DFT results

Sn3S2Se4 (P3m1, trigonal); optB88-vdW; average electron effective mass: 0.35 m₀
Cd2HgBeS4 (R3m); HSE06 hybrid DFT; average electron effective mass: 0.18 m₀
Ba4Li3AgSb4 (Imm2, orthorhombic); r2SCAN+rVV10 (remark: doubtful); average electron effective mass: 0.34 m₀
Ba3SrTa2Se9 (P-3m1); vdW-DF (remark: doubtful: the gap is so narrow that the bands may be inverted); average electron effective mass: 0.29 m₀
Co3V2O8 (P-1); r2SCAN meta-GGA; average electron effective mass: 1.95 m₀
RbAuSeS (Pmc21); r2SCAN+rVV10; average electron effective mass: 0.64 m₀
CsLiSe (P4/nmm, tetragonal); GGA-PBEsol (remark: doubtful); average electron effective mass: 0.60 m₀
LiBaSrCuO4 (Pmmm); PBEsol+U (remark: doubtful: the gap is so narrow that the bands may be inverted); average electron effective mass: 1.47 m₀